Calculated properties

Ir2Co3Ag intermetallic [No. 156], (11-20) face, d_slab = 4.0 Å | SevenNet-0 (machine-learned potential) | E_surf 2.03 J/m²